Mo3Pt2N in P4132, r2SCAN structure / PBEsol + Boltzmann transport with a constant mean free path (remark: the same calculation in r2SCAN missed its lab check) / apparent carrier concentration from the magnitude of the mean Hall coefficient at 295 K: 0.505 ×10²² cm⁻³ / Hall mobility μ$_H$ at 295 K per nanometer of mean free path: 1.95 cm²/Vs
ZrNiAl-type YPdAl, r2SCAN-relaxed structure / PBEsol + Boltzmann transport with a constant mean free path (remark: the same calculation in r2SCAN missed its lab check; may not be converged; so anisotropic that a polycrystal's value can lie far from the mean) / apparent carrier concentration from the magnitude of the mean Hall coefficient at 295 K: 9.64 ×10²² cm⁻³ / Hall mobility μ$_H$ at 295 K per nanometer of mean free path: 0.486 cm²/Vs